Computed values

SiH$_2$Cl$_2$* → SiH$_2$Cl* + Cl* on Ni-precovered, Si-terminated NiSi$_2$(111) (15.6 Ni/nm²), surface cell area 1.15 nm² by harmonic transition-state theory on RPBE//rev-vdW-DF2 (remark: an adsorbed state may be short-lived; it may split as it lands) -> log10 of the forward rate constant in s⁻¹ (200 °C) 8.3, log10 of the forward rate constant in s⁻¹ (300 °C) 9.0, log10 of the forward rate constant in s⁻¹ (400 °C) 9.5
CH$_2$CHCH$_2$* → CH$_2$CHCH* + H* on the Al-terminated Ni$_2$Al$_3$(10$\bar{1}$1) surface by harmonic transition-state theory on r2SCAN+rVV10//rev-vdW-DF2 (remark: the same calculation in rev-vdW-DF2 missed its lab check on barriers) -> log10 of the forward rate constant in s⁻¹ (200 °C) 0.2, log10 of the forward rate constant in s⁻¹ (300 °C) 2.5, log10 of the forward rate constant in s⁻¹ (400 °C) 4.2, log10 of the backward rate constant in s⁻¹ (300 °C, per site at unit coverages) 2.1
the reaction CCHCHCHCC* → CCHCHCHC* + C* on Al/Ru-terminated RuAl(110) by harmonic transition-state theory on r2SCAN+rVV10//rev-vdW-DF2 (remark: the same calculation in rev-vdW-DF2 missed its lab check on barriers; the slab's lower magnetic state isn't used) -> log10 of the forward rate constant in s⁻¹ (200 °C) 0.1, log10 of the forward rate constant in s⁻¹ (300 °C) 2.2, log10 of the forward rate constant in s⁻¹ (400 °C) 3.8, log10 of the backward rate constant in s⁻¹ (300 °C, per site at unit coverages) -4.5
reaction SiH3N(CH3)2* → N(CH3)2* + SiH3* on Si-terminated CoSi2(111) precovered with 3.4 acac per nm², 1.49 nm² cell, acac: acetylacetonate by harmonic transition-state theory on r2SCAN+rVV10//rev-vdW-DF2 (remark: the same calculation in rev-vdW-DF2 missed its lab check on clean surfaces' barriers; the surface itself rearranges; the layer rearranges into a lower form than its reference; an adsorbed state may be short-lived; it may split as it lands; the layer has a lower arrangement that the search missed; counts from the reactant's rearranged layer; the top may be too high, as its layer is in a higher form than the reactant's; may be too fast, as any rise to the separated fragments isn't counted) -> log10 of the forward rate constant in s⁻¹ (200 °C) -8.0, log10 of the forward rate constant in s⁻¹ (300 °C) -5.1, log10 of the forward rate constant in s⁻¹ (400 °C) -3.0
reaction RuO(cymene)* → Ru(cymene)* + O* on Ru(10-15) precovered with 8.9 O per nm², 1.69 nm² cell, cymene: p-cymene by harmonic transition-state theory on rev-vdW-DF2 (remark: this method missed its lab check on clean surfaces' barriers; the layer rearranges into a higher form than its reference, and a lower one may exist; the layer has a lower arrangement that the search missed; the search may have missed a lower arrangement of the layer) -> log10 of the forward rate constant in s⁻¹ (200 °C) 10.3, log10 of the forward rate constant in s⁻¹ (300 °C) 10.7, log10 of the forward rate constant in s⁻¹ (400 °C) 11.0
reaction Rh(EtCp)(cod)* + H* → Rh(cod)* + EtCpH* on Rh(100), EtCpH: 1-ethylcyclopentadiene, cod: 1,5-cyclooctadiene by harmonic transition-state theory on RPBE//rev-vdW-DF2 (remark: an adsorbed state has a lower form, perhaps behind a barrier; the program warned about an electronic state; only an estimate, as no saddle converged) -> log10 of the forward rate constant in s⁻¹ (200 °C, per site at unit coverages) 1.3, log10 of the forward rate constant in s⁻¹ (300 °C, per site at unit coverages) 3.3, log10 of the forward rate constant in s⁻¹ (400 °C, per site at unit coverages) 4.6
CH$_2$C(CH)NH$_2$* dissociating to CH$_2$C(CH)NH* + H* on Al/Cu-terminated θ-CuAl$_2$(101) by harmonic transition-state theory on r2SCAN+rVV10//rev-vdW-DF2 (remark: the same calculation in rev-vdW-DF2 missed its lab check on barriers; the surface itself rearranges) -> log10 of the forward rate constant in s⁻¹ (200 °C) 1.3, log10 of the forward rate constant in s⁻¹ (300 °C) 3.3, log10 of the forward rate constant in s⁻¹ (400 °C) 4.6
reaction Ni(iPr-amd)2* → Ni(CH3CH(CH3)NC(CH2)NCH(CH3)CH3)(iPr-amd)* + H* on Ni/Si-terminated NiSi(111) precovered with 7.8 Ni per nm², 1.54 nm² cell, iPr-amd: N,N'-diisopropylacetamidinate by harmonic transition-state theory on r2SCAN+rVV10//rev-vdW-DF2 (remark: the same calculation in rev-vdW-DF2 missed its lab check on clean surfaces' barriers; the surface itself rearranges; close to its periodic image, so may depend on the cell's size; may be too fast, as any rise to the separated fragments isn't counted) -> log10 of the forward rate constant in s⁻¹ (200 °C) 6.8, log10 of the forward rate constant in s⁻¹ (300 °C) 7.8, log10 of the forward rate constant in s⁻¹ (400 °C) 8.6, log10 of the reaction probability per collision from the gas (300 °C) 0.0
cyclo[CCHCHCHCH] ligand loss from Rh(cyclo[CCHCHCHCH])(CO)$_2$* to give Rh(CO)$_2$* and cyclo[CCHCHCHCH]* on Al/Rh-terminated RhAl(110) by harmonic transition-state theory on RPBE//rev-vdW-DF2 (remark: an adsorbate's ring lies on the surface, and has nearly left its metal; the barrier may be too low, as DFT didn't follow the whole path) -> log10 of the forward rate constant in s⁻¹ (200 °C) 5.8, log10 of the forward rate constant in s⁻¹ (300 °C) 7.2, log10 of the forward rate constant in s⁻¹ (400 °C) 8.3
acac ligand detachment from Ir(acac)3* to give Ir(acac)2* + acac* on Ir(111) with Si preadsorbed at 7.4 × 10¹⁴ atoms/cm², 1.61 nm² cell, acac: acetylacetonate by harmonic transition-state theory on optB88-vdW//rev-vdW-DF2 (remark: the same calculation in rev-vdW-DF2 missed its lab check on clean surfaces' barriers; DFT didn't follow the whole path; may be too fast, as any rise to the separated fragments isn't counted) -> log10 of the forward rate constant in s⁻¹ (200 °C) -0.8, log10 of the forward rate constant in s⁻¹ (300 °C) 1.8, log10 of the forward rate constant in s⁻¹ (400 °C) 3.6, log10 of the reaction probability per collision from the gas (300 °C) 0.0
(CH₃)₂NNH₂* → CH₃N(CH₂)NH₂* + H* on Mo(110) precovered with 8.0 Cl/nm², A = 1.12 nm² by harmonic transition-state theory on RPBE//rev-vdW-DF2 (remark: the layer rearranges into a higher form than its reference, and a lower one may exist; the barrier may be too high, as the path starts above the reactants' lowest state; may be too fast, as any rise to the separated fragments isn't counted; the reactant is unbound in this method, so this means little) -> log10 of the forward rate constant in s⁻¹ (200 °C) -4.6, log10 of the forward rate constant in s⁻¹ (300 °C) -1.8, log10 of the forward rate constant in s⁻¹ (400 °C) 0.2
reaction Hf(MeCp)2(NH3)* → Hf(MeCp)2(NH2)* + H* on Hf/N-terminated HfN(100) by harmonic transition-state theory on rev-vdW-DF2 (remark: this method missed its lab check on barriers) -> log10 of the forward rate constant in s⁻¹ (200 °C) 9.8, log10 of the forward rate constant in s⁻¹ (300 °C) 10.4, log10 of the forward rate constant in s⁻¹ (400 °C) 10.9, log10 of the backward rate constant in s⁻¹ (300 °C, per site at unit coverages) -7.5
Al–N(CH$_3$)$_2$ bond cleavage in Al(N(CH$_3$)$_2$)(Cp)*, giving Al(Cp)* and N(CH$_3$)$_2$*, on Al-terminated NiAl(100) by harmonic transition-state theory on r2SCAN+rVV10//rev-vdW-DF2 (remark: the same calculation in rev-vdW-DF2 missed its lab check on barriers; an adsorbate's ring lies on the surface, and has nearly left its metal) -> log10 of the forward rate constant in s⁻¹ (200 °C) 1.4, log10 of the forward rate constant in s⁻¹ (300 °C) 3.4, log10 of the forward rate constant in s⁻¹ (400 °C) 4.9, log10 of the backward rate constant in s⁻¹ (300 °C, per site at unit coverages) 4.9
reaction TiCpCl3* + H* → TiCpCl2* + HCl* on N/Ti-terminated TiN(100) by harmonic transition-state theory on r2SCAN+rVV10//rev-vdW-DF2 (remark: the same calculation in rev-vdW-DF2 missed its lab check on barriers; an adsorbed state has a lower form, perhaps behind a barrier; only an estimate, as no saddle converged; a reactant or product has no intact minimum) -> log10 of the forward rate constant in s⁻¹ (200 °C, per site at unit coverages) 2.5, log10 of the forward rate constant in s⁻¹ (300 °C, per site at unit coverages) 4.2, log10 of the forward rate constant in s⁻¹ (400 °C, per site at unit coverages) 5.4
CH$_3$CCHCCH$_2$(ads) → CH$_2$CCHCCH$_2$(ads) + H(ads) on Al/Cu-terminated η2-CuAl(001) in the b < c < a axis setting by harmonic transition-state theory on rev-vdW-DF2 (remark: this method missed its lab check on barriers) -> log10 of the forward rate constant in s⁻¹ (200 °C) 1.4, log10 of the forward rate constant in s⁻¹ (300 °C) 3.3, log10 of the forward rate constant in s⁻¹ (400 °C) 4.6, log10 of the backward rate constant in s⁻¹ (300 °C, per site at unit coverages) 5.9
SiH$_2$Cl$_2$* → SiH$_2$Cl* + Cl* on F-precovered, Si-terminated NbSi$_2$(10$\bar{1}$2) (16.3 F/nm²), surface cell area 1.53 nm² by harmonic transition-state theory on rev-vdW-DF2 (remark: this method missed its lab check on clean surfaces' barriers; the surface itself rearranges; the layer rearranges into a lower form than its reference; it may split as it lands; the layer has a lower arrangement that the search missed; the barrier may be far too high, as the path may not begin at the reactant's lowest pose; counts from the reactant's rearranged layer; the top may be too high, as its layer is in a higher form than the reactant's; may include a further rebuilding of the surface) -> log10 of the forward rate constant in s⁻¹ (200 °C) -45.7, log10 of the forward rate constant in s⁻¹ (300 °C) -35.6, log10 of the forward rate constant in s⁻¹ (400 °C) -28.5